| crystal | case | method | remark | mean length of the stretching bonds [Å] |
|---|---|---|---|---|
| low-cristobalite SiO2(101) (single-silanol coverage: 4.9 nm⁻²) | band of the Hf-C stretch of CH3 bonded to Hf (mixed with the torsion of OH bonded to Si; one mode per cell) at the reacting site after the step O-H* + Hf(MeCp)2Me(OMe) → O-Hf(MeCp)2Me* + MeOH, cell covering 1.6 square nanometres | PBEsol | the product may have lower forms | 2.266 |